DFT results

1. cupric oxide (CuO) in P42/mmc, (1 0 1) facet, slab thickness = 10.1 Å: BLYP density of states within about 0.2 eV of the Fermi level 0.623 states/eV per atom
2. Al2Ga (0 0 1) surface in C2/c, slab thickness = 11.5 Å: PBE+D4 (remark: doubtful) density of states within about 0.2 eV of the Fermi level 0.558 states/eV per atom
3. face-centered cubic zirconium (0 0 1) surface, slab thickness = 11.2 Å: DFT-PBEsol density of states within about 0.2 eV of the Fermi level 1.796 states/eV per atom
4. Hf5CN4 in I4/m: DFT-PBE density of states within about 0.2 eV of the Fermi level 0.273 states/eV per atom
5. TaSTe in R3m, 2D sheet, 1 ML: r2SCAN+D3(BJ) density of states within about 0.2 eV of the Fermi level 0.951 states/eV per atom
6. CdAg in Pm-3m: DFT-PBEsol density of states within about 0.2 eV of the Fermi level 0.246 states/eV per atom, mean Fermi velocity 15.60 10⁵ m/s
7. ReWS4 in Cm: LDA+SOC density of states within about 0.2 eV of the Fermi level 0.418 states/eV per atom
8. Nb2SiC in P4/mmm, (110) surface, 9.7 Å film: optB88-vdW density of states within about 0.2 eV of the Fermi level 0.528 states/eV per atom
9. VZrSi in P4/nmm: DFT-PBE density of states within about 0.2 eV of the Fermi level 0.499 states/eV per atom
10. Sr2Pt2Cd in Immm: DFT-PBE density of states within about 0.2 eV of the Fermi level 0.442 states/eV per atom
11. Cr2Nb2CN (1 1 0) surface in P4mm, slab thickness = 6.4 Å: DFT (LDA) (remark: doubtful) density of states within about 0.2 eV of the Fermi level 0.650 states/eV per atom
12. NaFeAs in P4/nmm: DFT-PBE density of states within about 0.2 eV of the Fermi level 0.506 states/eV per atom
13. Zn2CuMn (1 1 0) surface in P4/mmm, slab thickness = 7.7 Å: DFT (LDA) density of states within about 0.2 eV of the Fermi level 0.645 states/eV per atom, spin polarisation near the Fermi level -33.89 %, largest spin moment on one atom 3.657 μB
14. Cr in Im-3m, (001) surface, 12.7 Å film: DFT (LDA) (remark: doubtful) density of states within about 0.2 eV of the Fermi level 0.867 states/eV per atom, spin polarisation near the Fermi level -0.92 %, largest spin moment on one atom 1.612 μB
15. osmium (Os) in P63/mmc, (11-20) facet, slab thickness = 12.4 Å: DFT-PBE (remark: doubtful) density of states within about 0.2 eV of the Fermi level 1.046 states/eV per atom
16. WSi2, (001) film, about 8 Å thick, with Ge for the outermost Si: DFT-PBE density of states within about 0.2 eV of the Fermi level 0.577 states/eV per atom